Calculated properties

Pt3Nb2S8 (space group P-3m1) was studied in r2SCAN+rVV10, where its me* equals 1.00 m0.

HfTiP (space group P-62m, hexagonal) was studied in DFT (PBEsol), where its DOS near EF (about ±0.2 eV) equals 0.866 states/eV per atom, its Voigt–Reuss–Hill shear modulus equals 104.2 GPa, its Hill Young's modulus EH equals 261.1 GPa, its elastic modulus C11 equals 300.7 GPa, its elastic modulus C12 equals 109.3 GPa and its elastic modulus C13 equals 119.9 GPa.

Ca4Se3 (space group R-3m, rhombohedral) was studied in rev-vdW-DF2, where its DOS near EF (about ±0.2 eV) equals 0.128 states/eV per atom.

Within TASK, ZrS2I2 (space group P-1, triclinic) ((001) in-plane biaxial strain of +1.5%, no out-of-plane cell relaxation) is found to have a calculated smallest direct gap of 1.997 eV.

BaCaGeS4 (space group P2_1/m, monoclinic) (uniaxial [100] strain of -1%) was studied in evGW0@PBEsol, where its calculated smallest direct gap equals 4.318 eV.

AcFeO6Br (space group P312, trigonal) was studied in rSCAN, where its magnetic moment equals 0.22 μB per atom.

CoNi2Ga (space group P4/mmm, tetragonal) was studied in MACE-MPA-0 (machine-learned potential), where its Voigt–Reuss–Hill shear modulus equals 75.00 GPa, its Hill Young's modulus EH equals 195.9 GPa, its elastic modulus C11 equals 208.9 GPa, its elastic modulus C12 equals 144.8 GPa, its elastic modulus C13 equals 139.1 GPa and its elastic modulus C33 equals 255.5 GPa.

Cu4PbSiS4Se2 (space group Cm, monoclinic) (biaxially strained by -1.2% in the (001) plane) was studied in HISS (remark: doubtful), where its calculated E_gap equals 0.30 eV.

Co8Ag (space group I4/mmm, tetragonal) (at the lattice parameters of Ir8Ag) was studied in DFT (PBEsol), where its mean NN distance equals 2.524 Å and its average distance from the Co site to its 10 nearest neighbors equals 2.679 Å.

Within SOGGA, CaAuCd3 (space group I4mm, tetragonal) is found to have a ΔHf of -0.30 eV per atom.

Within HISS, Pt4Ni3Sn (space group I4/mmm) (no spin) is found to have a DOS near EF (about ±0.4 eV) of 0.839 states/eV per atom.

Ti2BN (space group Cmcm) (+1.5% uniaxial strain along [010]) was studied in DFT (r2SCAN), where its DOS near EF (about ±0.2 eV) equals 0.362 states/eV per atom, its E_strain equals 2.129 meV per atom and its uniaxial stress (tension positive) equals 4.595 GPa.

As measured, unstrained TiNiGe (NiTiSi type, Pnma) has a density of 7.11 g/cm³ (293 K, X-ray density, X-ray diffraction). Within hybrid DFT (HSE06), half-Heusler TiNiGe (space group F-43m) (+0.8% uniaxial strain along [111]) is found to have a cell parameter a of 5.612 Å, a density ρ of 6.734 g cm⁻³, a mean NN distance of 2.426 Å, a distance from nickel to the closest atom in its first coordination shell of 2.426 Å, a maximum first-shell Ni–neighbour separation r_max of 2.444 Å and a ⟨ε⊥⟩ of -0.184 %.

Within r2SCAN+D3(BJ), niobium diselenide (space group C2/m, monoclinic) (remark: doubtful: the cell's symmetry or starting geometry may have kept it from a lower structure) is found to have a ΔHf of -0.96 eV per atom.

CuAlSSe (space group I2_12_12_1, orthorhombic) ((010) in-plane biaxial strain of +3%, no out-of-plane cell relaxation) was studied in hybrid DFT (HSE06), where its calculated E_gap equals 2.45 eV.

GdIn4 (space group P21/m) was studied in HSEsol, where its DOS near EF (about ±0.2 eV) equals 0.336 states/eV per atom, its electron spin polarization in an energy window around EF equals -6.65 % and its largest local magnetic moment (spin contribution) equals 7.231 μB.